{"compound": "C8H6N2O2S4", "space_group": "P-1, No. 2", "method": "HSE06+D3(BJ)", "calculated energy gap [eV]": 1.84}
{"compound": "Ga3Al2P4Sb", "space_group": "Imm2", "method": "GW (G0W0@r2SCAN)", "calculated energy gap [eV]": 1.66}
{"compound": "MgCo2AsP", "space_group": "Fmm2, No. 42", "system": "Fmm2 order", "method": "hybrid DFT (HSE06)", "calculated energy gap [eV]": 0.00}
{"compound": "FeTi2Si2", "space_group": "C2/m", "system": "-1% biaxial strain in the (001) plane", "method": "DFT-LDA", "calculated energy gap [eV]": 0.00}
{"compound": "TiCoPtAl", "space_group": "Pmma", "system": "-0.75% uniaxial strain along [010]", "method": "DFT (r2SCAN)", "calculated energy gap [eV]": 0.00}
{"compound": "Ba2UMnO6", "space_group": "Fm-3m, No. 225", "method": "optB88-vdW+U", "remark": "doubtful: the cell isn't fully relaxed", "calculated energy gap [eV]": 0.00}
{"compound": "Nb5WCo4", "space_group": "P4/mmm, No. 123", "method": "SOGGA", "calculated energy gap [eV]": 0.00}
{"compound": "Nb4Ir4Ga2BiSb", "space_group": "I-4, No. 82", "system": "+6.75% shear strain between [110] and [001]", "method": "TASK", "calculated energy gap [eV]": 0.75}
{"compound": "BaCa3Pt6Cu2", "space_group": "R3m", "method": "vdW-DF-cx", "calculated energy gap [eV]": 0.00}
{"compound": "W2CrRuN4", "space_group": "P3m1, No. 156", "method": "DFT (PBEsol)", "calculated energy gap [eV]": 0.00}
{"compound": "C4H7BrINS2", "space_group": "Cc, No. 9", "system": "at 6 GPa", "method": "HSE06+D3(BJ)", "calculated energy gap [eV]": 3.41}
{"compound": "ZnGeH6", "space_group": "R-3, No. 148", "method": "MN12-SX", "calculated energy gap [eV]": 0.00}
{"compound": "CoPd", "space_group": "Pm-3m, No. 221", "system": "on the lattice of CoNi", "experimental value": "unstrained Pd0.5Co0.5 (alloy): band gap = 0 eV (metallic, no gap)", "method": "AM05", "calculated energy gap [eV]": 0.00}
{"compound": "CrCo2Ge", "space_group": "Fm-3m, No. 225", "method": "r2SCAN-L", "calculated energy gap [eV]": 0.00}
{"compound": "C5H5ClISb", "space_group": "P21/m, No. 11", "method": "DFT-LDA", "calculated energy gap [eV]": 1.43}
{"compound": "Cs2ScRuO6", "space_group": "Fm-3m, No. 225", "method": "PBEsol+DMFT", "calculated energy gap [eV]": 0.00}
{"compound": "antiperovskite Ti3InN", "system": "+2.4% biaxial strain in the (111) plane, other dimensions held", "method": "SCAN", "calculated energy gap [eV]": 0.00}
{"compound": "Ti2PtNiSi2", "space_group": "R3m, No. 160", "system": "+2.4% uniaxial strain along [11-20]", "method": "DFT (r2SCAN)", "calculated energy gap [eV]": 0.96}
{"compound": "Ga3Al5PAs7", "space_group": "R3m, No. 160", "system": "at 3 GPa", "method": "hybrid DFT (HSE06)", "calculated energy gap [eV]": 1.90}
{"compound": "BaSr2MgP2O", "space_group": "I4mm, No. 107", "method": "DFT (PBEsol)", "calculated energy gap [eV]": 1.33}
{"compound": "Ti2Ir2CoCuAl2", "space_group": "P-4m2", "system": "spins parallel", "method": "hybrid DFT (HSE06)", "calculated energy gap [eV]": 0.00}
{"compound": "Ga2Al4P5As", "space_group": "P3m1", "method": "hybrid DFT (HSE06)", "calculated energy gap [eV]": 2.01}
{"compound": "WCoGe", "space_group": "Pnma", "method": "LAK", "calculated energy gap [eV]": 0.00}
{"compound": "C20H18", "space_group": "C2, No. 5", "system": "+1.2% biaxial strain in the (001) plane", "method": "HSE06+D3", "calculated energy gap [eV]": 3.95}
{"compound": "RuPdNi2B2", "space_group": "Fmm2, No. 42", "system": "-2.4% biaxial strain in the (010) plane", "method": "optB88-vdW", "calculated energy gap [eV]": 0.00}
{"compound": "Pb3Te2Br2", "space_group": "C2/m, No. 12", "system": "-1.5% biaxial strain in the (001) plane", "method": "hybrid DFT (HSE06)", "calculated energy gap [eV]": 1.66}
{"compound": "MgBi2O6", "space_group": "P42/mnm", "experimental value": "optical gap = 1.8 eV (diffuse reflectance)", "method": "hybrid DFT (HSE06)", "calculated energy gap [eV]": 1.00}
{"compound": "In3As2Sb", "space_group": "Immm", "system": "+1% biaxial strain in the (001) plane", "method": "DFT (PBEsol)", "calculated energy gap [eV]": 0.00}
{"compound": "C9H8BrNO2", "space_group": "P-1", "system": "at 2 GPa", "method": "HSE06+D3", "calculated energy gap [eV]": 2.60}
{"compound": "C8H6Se2", "space_group": "P21/c, No. 14", "system": "at 1.5 GPa", "method": "r2SCAN+rVV10", "calculated energy gap [eV]": 2.33}
{"compound": "V6CrMn", "space_group": "Cmmm, No. 65", "system": "at 5 GPa", "method": "DFT (PBEsol)", "calculated energy gap [eV]": 0.00}
{"compound": "SrSb4O6Br2", "space_group": "I4/mmm", "system": "+1.5% biaxial strain in the (001) plane", "method": "HISS+SOC", "calculated energy gap [eV]": 1.28}